DFT results

With r2SCAN+U, we obtain for monoclinic BiCo2BP2O10 in P2_1/m a density of 5.31 g/cm^3 and a formation energy with respect to competing phases of -7 meV per atom. In experiments on BiCo2BP2O10 (phase not stated), the density is 5.319 g/cm³ (single crystal, calculated from X-ray cell).
With anisotropic Eliashberg theory in r2SCAN, we obtain for orthorhombic zirconium titanium nitride (ZrTi3N4) in Cmmm an anisotropic Eliashberg Tc with the r2SCAN functional (incl. SOC correction, if any) of 14.0 K.
Calculations on tetragonal Cd2SnGeP4 in I-4 with ensemble Monte Carlo (on r2SCAN's valleys corrected by HSE06) yield a relative decrease in electron velocity between the peak-velocity field and twice that field of 29 %, a maximum electron drift velocity of 2.09 10⁷ cm/s, a field required for 90% of maximum electron velocity of 6.7 kV/cm, an electron drift mobility in the field direction from Monte Carlo simulation of 4500 cm² V⁻¹ s⁻¹, an electron peak-velocity field of 9.6 kV/cm and an ensemble-averaged electron energy at a field strength of 100 kV/cm of 0.612 eV.
With r2SCAN+rVV10, we obtain for orthorhombic lanthanum zinc oxide (La3ZnO) in Imma a DOS(EF) of 0.63 per eV per atom.